[HISS] N_O defect in melt-quenched amorphous InGaZnO4 (quench rate: 3 K/ps), original O-site coordination: 1 Zn + 2 In at 1.99, 2.03 and 2.05 Å, respectively (remark: a learned potential made the glass; not checked against measurements, and a related check on crystals missed; a single hole may be bound too weakly; one site in one model): donor ionization energy (0/+1) = 1.69 eV, acceptor level (-1/0) below Ec = 0.94 eV, donor level (0/+1) above Ev = 1.97 eV, acceptor ionization energy (-1/0) = 2.72 eV